DFT results

Crystal; Symmetry; System; Method; Remark; Result
Al2PBi; Pmc21; -; DFT-PBEsol; -; "shear modulus (Hill average) 30.18 GPa; Young's modulus (Hill average) 77.78 GPa; Poisson's ratio (Hill average) 0.288; longitudinal speed of sound in a polycrystal 4.605 km/s; transverse speed of sound in a polycrystal 2.511 km/s"
In3AuSb4; I-42m; -; MS-PBEl; -; density of states within about 0.2 eV of the Fermi level 0.506 states/eV per atom
hcp cadmium; -; -; PET-OMat-S (machine-learned potential); doubtful: it relaxed to a cell whose proportions differ from the given one's by over 8%; lowest optical phonon at the zone centre (negative if imaginary) 35.00 cm⁻¹
SmIr2Ge2; I4/mmm; -; DFT-PBEsol; -; "density 12.68 g/cm³; mean distance to the nearest neighbour 2.600 Å; lattice constant a 4.132 Å; lattice constant c 10.44 Å; mean distance from the Ge site to its 5 nearest neighbours 2.477 Å"
InGa4Sb5; R3m; -1.2% (0001) biaxial strain; CHGNet 0.3.0 (machine-learned potential); without LO-TO splitting; highest zone-center phonon frequency 142 cm-1
In4NSbAs2; Pm; -; PET-OMAD-S (machine-learned potential); -; formation energy 0.01 eV/atom
TaRu; Cmmm; -; hybrid DFT (HSE06); -; density of states within about 0.4 eV of the Fermi level 0.597 states/eV per atom
Ta3Rh5; Amm2; -; PET-MAD-S 1.6 (machine-learned potential); -; bulk modulus 212 GPa
barium metatantalate; P-31m; -; DFT-PBEsol; -; bulk modulus 96 GPa
VSn; P213; -; DFT (r2SCAN); -; volume 17.7 Å³/atom
In5GaAs6; P3m1; -; DFT-PBEsol; -; "lowest optical phonon at the zone centre (negative if imaginary) 27.86 cm⁻¹; mean lattice thermal conductivity at 300 K 13.41 W/(m K); lattice thermal conductivity across the c axis at 300 K 14.40 W/(m K); mean lattice thermal conductivity at 300 K with a single isotope of each element 13.44 W/(m K)"
TiNbAlC; P-6m2; -; PET-OMAD-S (machine-learned potential); -; lowest optical phonon at the zone centre (negative if imaginary) 84.25 cm⁻¹